Relaxed structures from a DFT study of the gas-phase addition MoOCl3 + N2H4 → Mo(NH2NH)(OH)Cl3

They can include metastable forms and fragments. Learned potentials proposed many of the starting structures.

A free molecule (3 Cl, 4 H, 1 Mo, 2 N and 1 O atoms, doublet), relaxed in ωB97X-D3(BJ):
11
pbc="F F F"
Mo 0.038 -0.462 0.527
Cl -0.107 -1.167 2.76
Cl -1.695 -1.849 0.034
Cl 2.264 -0.994 0.73
N 0.642 -0.337 -1.397
H 1.486 0.217 -1.525
N -0.478 0.467 -1.297
H -1.287 0.107 -1.793
H -0.368 1.476 -1.325
O -0.273 1.259 1.158
H -0.223 1.282 2.129

The reactants' complex (3 Cl, 4 H, 1 Mo, 2 N and 1 O atoms, doublet), relaxed in ωB97X-D3(BJ):
11
pbc="F F F"
Mo -0.742 -1.068 -0.198
Cl -2.22 0.693 0.074
Cl 1.147 -1.803 0.923
Cl -2.07 -2.426 1.073
O -0.8 -1.665 -1.719
N 0.949 1.466 0.545
H 1.337 0.831 1.24
H 0.054 1.784 0.913
N 0.62 0.633 -0.592
H 0.22 1.255 -1.293
H 1.506 0.299 -0.965
